Simulation summary

Formula & Symmetry & Theory & Remark & E_mix (ref. BaHN and CaHN, both I4mm) [meV/atom] \\
\hline
BaCa₃H₄N₄ & I4mm & DFT (r2SCAN) & doubtful: the cell and its end members may not have kept one structure & 55.83 \\